DFT results

| compound | theory | remark | ETS − EIS, with the adsorbed reactant as initial state [eV] |
|---|---|---|---|
| CCHCHCHCHC(ads) → 2 CHCHC(ads) on Mo5Si3(110) with Si termination | rev-vdW-DF2 | this method missed its lab check | 1.54 |